PbSi3O8 [Immm] was studied in revPBE+D3 (remark: doubtful: it includes the strain energy of another functional's geometry), where its energy of mixing from PbO2 and SiO2 in the P42/mnm structure equals 230.5 meV/atom.
Within r²SCAN, Pb3SiO8 [Immm] (remark: doubtful: the cell and its end members may not have kept one structure) is found to have an energy of mixing from PbO2 and SiO2 in the P42/mnm structure of 136.1 meV/atom.